| crystal | symmetry | case | measured | theory | result |
|---|---|---|---|---|---|
| Mg2W3O8 | P63mc | temperature: 300 | - | Boltzmann equation in r2SCAN | directionally averaged lattice contribution to the thermal conductivity at 300 K (DFT, r2SCAN) 20.0 W/(m·K); 300 K lattice thermal conductivity (LTC) in the lowest-κ direction from r2SCAN Boltzmann transport calculations 11.28 W/(m·K); ratio of maximum to minimum directional lattice thermal conductivity at 300 K from the Boltzmann transport equation with the r2SCAN functional 2.15; mean fractional phonon linewidth at T = 300 K from r²SCAN Boltzmann transport calculations 0.71 %; fraction of the phonon thermal conductivity carried by interband tunneling at 300 K (r2SCAN BTE) 1.29 % |
| Cu3ZnO4 | P-43n | - | - | r2SCAN+U | cell volume per atom 10.1 Å³/atom |
| SbAs$_9$Cl$_{26}$ | #1 | - | - | rev-vdW-DF2 | formation energy per atom -0.77 eV atom⁻¹ |
| AgAlTe2 | P-4m2 | carriers: holes | - | PBEsol, with the gap widened to HSE06's | ε$_∞$ (scissor-corrected to the HSE06 gap) 7.5; total (electronic + ionic) dielectric constant with the gap shifted to that of HSE06 9.4 |
| kesterite copper zinc silicon sulfide | #82 | - | Cu2ZnSiS4 (α, orthorhombic): band gap = 3.25 eV | HSE06 | calculated bandgap 2.98 eV |
| Sr2HfTe4 | Pbam | (001) surface | - | r2SCAN+rVV10 | E$_{surf}$ 0.52 J/m^2 |
| Ti$_6$ReN$_4$ | #139 | - | - | PBEsol | B$_0$ 253 GPa |
| YGe$_2$Si$_6$O | #166 | - | - | Boltzmann equation in r2SCAN | fraction of the phonon thermal conductivity carried by interband tunneling at 300 K (r2SCAN BTE) 2.88 %; mean relative phonon linewidth at 300 K (r2SCAN) 0.6 %; direction-averaged lattice contribution to the thermal conductivity at 300 K from Boltzmann transport theory at the r2SCAN level 22.96 W/(m·K) |
| ZnBe$_4$Te$_5$ | #160 | - | - | HSE06 | calculated bandgap 2.45 eV |
| K$_2$MgS$_2$ | #72 | (110) surface plane | - | r²SCAN | E$_{surf}$ 0.34 J/m^2 |
| LiZr$_3$Co$_3$SnBi$_2$ | #156 | - | - | r2SCAN+rVV10 | energy relative to the most stable decomposition products 37 meV per atom |
| Ga$_2$CN | #115 | - | - | G0W0 from r2SCAN | inelastic mean free path (IMFP) of 5 eV electrons from G₀W₀ 4.4 nm; G0W0 hole lifetime at 2 eV 2.7 fs; hole λ$_{inel}$ (2 eV, G₀W₀) 1.5 nm |
| Rb$_9$In$_4$As$_7$ | #2 | - | - | HSE06 | calculated smallest direct band-gap energy E$_g$,dir 0.99 eV |
| Li2HfMoO6 | R3 | - | - | r2SCAN+U with the gap of HSE06, with independent particles | extinction coefficient k of the film at 248 nm 1.72; film refractive index at 248 nm 2.77 |
| Ca$_5$IBr$_4$F$_5$ | #85 | - | - | r2SCAN+rVV10 | formation energy per atom -3.29 eV atom⁻¹ |
| RuPtP$_6$ | #201 | - | - | r2SCAN+rVV10 | formation energy per atom -0.61 eV atom⁻¹ |
| 4H-aluminum nitride | #186 | (10$\bar{1}$0) surface plane | - | r2SCAN+rVV10 | E$_{surf}$ 2.99 J/m^2 |
| Ba$_3$InAsP$_2$ | #64 | gap: HSE06, wavelength: 589, thickness: 50 | - | r2SCAN with independent particles and HSE06's gap, where absorption reaches 1 per μm | threshold energy hν for an absorption coefficient of 1 per micron 1.45 eV |
| loellingite iron diarsenide | - | (101) surface plane, spin-paired calculation | - | r²SCAN | E$_{surf}$ 1.39 J/m^2 |
| delafossite LaCuO2 | R-3m | temperature: 300 | - | Boltzmann equation in the hybrid HSE06 | average κ$_L$ at 300 K (HSE06, BTE) 17.97 W/(m·K); LTC in the most thermally resistive direction at 300 K from the phonon Boltzmann equation at the HSE06 level 14.45 W/(m·K); lattice thermal conductivity anisotropy ratio κ$_{max}$/κ$_{min}$ at 300 K (BTE, HSE06) 1.73; HSE06 mean relative line width of the phonon modes at 300 K from the Peierls-Boltzmann equation 2.61 %; fractional contribution of the wave-like channel to κ$_{ph}$ at T = 300 K (BTE, HSE06 force constants) 0.89 % |
| Si$_5$As$_2$ | #63 | - | - | r²SCAN | formation energy per atom -0.04 eV atom⁻¹ |
| Ge$_2$SbAs$_3$ | #26 | - | - | r2SCAN+rVV10 with the gap of HSE06, with independent particles | extinction coefficient k of the film at 365 nm 2.52; film refractive index at 365 nm 3.97 |
| Ga$_3$AlN$_4$ | #121 | - | - | HSE06 | formation energy per atom -0.78 eV atom⁻¹ |
| Cd$_2$TeI$_2$ | #166 | - | - | r2SCAN+D4 | formation energy per atom -0.59 eV atom⁻¹ |
| NaYMgF6 | P3 | - | - | r²SCAN | B$_0$ 89 GPa |
| tungsten triboride | #164 | (10$\bar{1}$1) surface plane | - | r²SCAN | E$_{surf}$ 3.29 J/m^2 |
| Li$_5$Sc$_4$TiIr$_4$TlSn$_5$ | #82 | - | - | r2SCANh | net magnetization 0.00 μB/atom |
| CaNbO3 | Pnma | - | - | r2SCAN, from the optical spectrum | ħω_p (Drude) 4.05 eV |
| ZnBe$_{15}$O$_{16}$ | #156 | - | - | HSE06 | calculated bandgap 7.93 eV |
| magnesium germanium nitride | #122 | - | - | DD-RSH-CAM with spin-orbit coupling | calculated difference between the lowest direct and fundamental band gaps (E$_{dir}$ − E$_g$) in DD-RSH-CAM 0.00 eV |
| Cs2ZrBi2 | Ibam | temperature: 300 | - | HSE06 | phonon thermal conductivity along c at 300 K from Boltzmann transport calculations with the HSE06 hybrid functional 1.10 W/(m·K) |
| KMg2BiSe | P21/c | - | - | r2SCAN+rVV10 | density 4.20 g/cm^3; energy relative to the most stable decomposition products 77 meV per atom; cohesive energy E$_c$ 2.85 eV atom⁻¹ |